the fourth transition state in the aqueous cleavage of the Si-N bond of SiF3-NHSiF3 (a cluster model of silicon nitride) by HF2⁻, 3 further explicit waters, etchant at 1 mol/L, associative path; at this point: 2 H transfers; B3LYP-D4/C-PCM; distance between the central Si and the leaving N: 1.932 Å; modulus of the imaginary frequency ω_i: 733 cm-1
hexagonal La2O3 (P-3m1), Si on La's site next to Y on La's site, charge 0, spin 1/2, about Cs symmetry, nucleus: O with 1 Y at 2.19 Å and 3 La at 2.35 to 2.43 Å, 2.19 Å from the atom with the most spin, mean of 2 alike; PBEsol on HSE06 geometries (remark: this charge is never the stable one); isotropic part of the ¹⁷O hyperfine tensor: -1.47 MHz; ¹⁷O dipolar hyperfine coupling T (A∥ = a_iso + 2T): -3.81 MHz; oxygen-17 quadrupole coupling constant (QCC): 0.68 MHz; spin density integrated over the atom's Voronoi cell: 0.066 electrons
conversion of surface-bound N2H4 to surface-bound NH2NH and one H adatom on Ru(10-15) with acac preadsorbed at an areal density of 1.8 nm⁻², 1.69 nm² cell, acac: acetylacetonate; harmonic transition-state theory on r²SCAN+rVV10//rev-vdW-DF2 (remark: the same calculation in rev-vdW-DF2 missed its lab check on clean surfaces' barriers; any barrier to entering the layer is left out); log10 γ (reaction probability per gas-phase collision with the surface, no blocking by the layer, 300 °C): 0.0
Zn on Al's site near the interface of amorphous Al2O3 on amorphous InGa3Zn2O8, 0.2 Å into the amorphous Al2O3 from interface 2, at a site bonded to 4 O; HSE06 (remark: one site in one model; this method missed its lab check); 17O isotropic hyperfine interaction at the main spin-bearing atom, charge state 0: -80.8 MHz
O₂Si≡Si• centre near the SiO2/Si(111) interface, 1.4 Å into the amorphous SiO2 from interface 1, total charge 0, reaction: Si• + HCl → Si-Cl + H; HISS (remark: one path at one site in one model; the released atom ends up bonded, not free; an end point may not be fully relaxed; not checked against measurements); energy of the final state with respect to the neutral dangling bond plus free HCl: -0.80 eV
beta-trisilicon tetranitride, H_i-C_N, at the N site with 3 Si neighbors (average distance 1.74 Å), spin moment 1 μB in the -1 charge state and 0 μB in the -2 charge state, with the -2 charge state in a metastable structure; HSE06 (remark: one charge is never the lowest (negative U); the pair isn't bound at some charges; such barriers missed their lab check, and real ones can be far lower); classical electron capture barrier at charge -1 from the configuration coordinate diagram: 0.25 eV; non-radiative electron-capture barrier by Marcus theory, starting from charge state -1: 0.23 eV; Marcus barrier height for hole trapping at the defect with charge -2: 2.05 eV
TaN (tantalum(III) nitride) (P-62m), (10-10) surface plane, ε-phase structure, 18.0 Å slab, with a stepped cut in a cell of 2.91 × 10.40 Å, on one of the slab's two faces, for the N atom 0.19 Å below the outermost atom; r2SCAN (remark: r2SCAN probably overstates the clean faces' magnetism; may depend on the slab's thickness); partial charge from Bader analysis: -1.60 e; minimum N-Ta distance: 2.099 Å
the second transition state in the aqueous cleavage of the Si-Si bond of Si(OH)3-Si(SiH3)2GeH3 (a cluster model of SiGe) by HF2⁻, 3 further explicit waters, etchant at 1 mol/L, associative path; at this point: Si-Si breaks; ωB97M-V/SMD//B3LYP-D4; Wiberg bond order between the central Si and the leaving Si: 0.48; IAO charge on the central Si atom: 1.78 e; partial charge on the leaving silicon from intrinsic atomic orbital analysis: -0.42 e
the reaction Ir(acac)3* → Ir(acac)2* + acac* on Ir(111) precovered with 15.5 Zn per nm², 1.61 nm² cell, acac: acetylacetonate; rev-vdW-DF2 (remark: this method missed its lab check on clean surfaces' barriers); transition-state energy relative to the adsorbed reactant: 2.06 eV; transition-state level on the energy profile, with the gas-phase reactant as zero: 1.55 eV
alpha-quartz silicon(IV) oxide, Re_Si, charge +2, spin 1/2, about C2 symmetry, nucleus: Si with 4 O at 1.58 to 1.73 Å, 3.28 Å from the atom with the most spin, mean of 2 alike; r²SCAN on HSE06 geometries (remark: the isotropic part lacks core polarization); isotropic hyperfine constant a(²⁹Si): -4.72 MHz; ²⁹Si anisotropic HFCC A_aniso (A∥ = A_iso + 2A_aniso): -1.01 MHz
amorphous In-Zn-O with In:Zn = 2:1, In atom (bonded to 5 O and 1 H; to 5 O without the defect; 1.87 Å from the defect) at interstitial H (charge -1; as H on metal; nearest metals In at 1.8 Å, In at 1.9 Å, Zn at 2.6 Å, In at 3.2 Å and Zn at 3.5 Å); r2SCAN (remark: such values missed their lab check, which had only other elements; a learned potential made the glass; usually not the lowest form at this charge); C_Q (e²qQ/h) of ¹¹⁵In: 118 MHz; η_Q: 0.61
reaction Rh(MeCp)(chd)* → Rh(chd)* + (MeCp)* on Rh(111) precovered with 10.2 H per nm², 1.57 nm² cell, chd: 1,3-cyclohexadiene; harmonic transition-state theory on r²SCAN+rVV10//rev-vdW-DF2 (remark: the same calculation in rev-vdW-DF2 missed its lab check on clean surfaces' barriers; the path may rise further; only an estimate, as no saddle converged; the slab's lower magnetic state isn't used; may be too fast, as any rise to the separated fragments isn't counted); decadic logarithm of the forward rate coefficient in s⁻¹ at 200 °C: 6.8; decadic logarithm of the forward rate coefficient in s⁻¹ at 300 °C: 7.7; decadic logarithm of the forward rate coefficient in s⁻¹ at 400 °C: 8.2
aminated (001)-oriented monoclinic HfO2 with surface densities of 3.8 nm⁻² for bridging NH2 and 3.8 nm⁻² for bridging OH, C atom (in C5HF6O2; bonded to 3 F and C; one of 2 alike) of reacted hexafluoroacetylacetone (enol) (split into C5HF6O2 (on Hf) and H (on O)), surface coverage 0.95 nm⁻²; r²SCAN ΔSCF on r²SCAN+rVV10 geometries (remark: not checked against measurements; the surface is metastable, as it has a lower form; other products may be lower; less sure, as electrons probably drifted into a level that the hole pulls down); ΔBE(C 1s) relative to the C bonded to 3 F and C in gaseous hfacH, average of 2 such atoms: -2.15 eV; final-state (screening) part of the C 1s shift (relative to C bonded to 3 F and C in gaseous Hhfac, a mean over 2 such atoms): -0.98 eV
α-quartz germanium(IV) oxide (P3_121), H_i, total spin moment of 1 μB in the 0 charge state and 0 μB in the -1 charge state; HISS (remark: one charge is never the lowest (negative U); such values missed their lab check); E_rel (q = 0, from the q = -1 geometry): 2.97 eV; E_rel (q = -1, from the q = 0 geometry): 2.03 eV
ZrO2/SiO2 gate stack on Si(001), O atom (bonded to 2 Si at 1.61 to 1.65 Å with an angle of 148°; 2.2 Å from the defect's centre; 1.1 Å into the amorphous SiO2 from the Si/SiO2 interface at the channel's upper face) at an O vacancy (charge 0; 0.1 Å into the amorphous SiO2 from the Si/SiO2 interface at the channel's upper face) in a stack; HSE06 ΔSCF (remark: atoms' shifts narrowly missed their lab check; one small model of the interface); ΔBE (O 1s, same atom, with defect minus without): -0.07 eV
hydrogenated amorphous silicon carbonitride (a-SiCN:H, 21 at.% H, Si46N32C26H28 cell), reaction Si-H + HBr → Si-Br + H2 of one molecule with one Si-H bond, at one 1.49 Å bond picked as typical, with the attacked Si bonded to 1 H, 1 N and 2 C, and the leaving H to 1 Si, in the product; r²SCAN+rVV10 (remark: the glass is a bond-switching model); attacked-Si Bader charge: 2.79 e; Bader charge q of the Br from the incoming molecule: -0.69 e